Computed values

Task: estimate the GGA-PBEsol result for tetragonal AuAg (I41/amd) (started as I41/amd).
Answer: ΘD (elastic) 197.5 K

Task: estimate the GGA-PBEsol result for monoclinic Hf4Si5Ge3 (Cm).
Answer: ΘD (elastic) 409.8 K